Simulation summary

ε-TaN(10-11), N termination, with B in a subsurface interstitial site, 1.2 B atoms/nm², most stable site 2.15 to 4.3 Å deep | RPBE on rescaled rev-vdW-DF2 geometries (remark: the same calculation in rev-vdW-DF2 missed its lab check on pure metals) | boron absorption energy (gas reference: BH3 minus 3/2 H2, negative for exothermic uptake): 3.23 eV | energy referenced to boron adsorbed on the surface: 3.34 eV
single Sn adatom on the adsorbate-free Ti-terminated TiN(111) face | RPBE (remark: the same calculation in r2SCAN+rVV10 missed its lab check on metal adatoms; the program warned about an electronic state; the slab's magnetism may be an artefact) | adatom adsorption energy E_ads (gas-phase atom as zero, negative if bound): -3.836 eV
gaseous SiF2(SH), name: difluoro(sulfanyl)silicon | binary-encounter-Bethe (BEB) theory on G0W0 levels//ωB97X-D3(BJ) (remark: not checked against measurements) | total electron-impact ionization cross section at 70 eV: 8.62 Å² | total electron-impact ionization cross section at 100 eV: 8.57 Å² | total electron-impact ionization cross section at 200 eV: 7.07 Å² | total electron-impact ionization cross section at 500 eV: 4.31 Å² | total electron-impact ionization cross section at 1000 eV: 2.65 Å²
monolayer In2S2Se in the α-In2Se3 structure with atomic sequence S–In–S–In–Se from bottom to top, relaxed from a polar start, fourfold metal below and sixfold above | PBEsol (remark: not checked against measurements; another form is lower than the polar one) | calculated E_g: 0.51 eV